Within DFT-LDA, IrRh₃ [P4/mmm] is found to have an atomic volume of 13 Å³ per atom.
Within DFT (PBEsol), InAlO₃ [R3m] (under 6 GPa pressure) is found to have a wavenumber of the lowest-lying optical phonon at the Brillouin zone centre (negative if imaginary) of 184.7 cm-1, a Tr(κ_L)/3 at 300 K of 35.25 W m⁻¹ K⁻¹, a phonon thermal conductivity perpendicular to the c-axis at 300 K of 37.67 W m⁻¹ K⁻¹, a lattice thermal conductivity in the c direction at 300 K of 30.41 W m⁻¹ K⁻¹ and an average κ_L at 300 K (isotopically pure) of 35.32 W m⁻¹ K⁻¹.
HfSnS4 [P3m1] (+0.75% biaxial strain in the (0001) plane) was studied in PBEsol on HSE06 bands + SOC (remark: doubtful), where its hole mobility perpendicular to the strained plane at 300 K equals 24.35 cm²/(V s).
K₂HgF₅ [P4/mmm] was studied in r2SCAN+SOC, where its computed bandgap energy equals 0.0 eV.